DFT results

## C (Fd-3m), B on C's site next to Sn on C's site, charge +1, C3v symmetry
r²SCAN results
⟨d(B–C)⟩ over 3 C neighbors of the defect B: 1.526 Å
total spin magnetic moment: 0 μ_B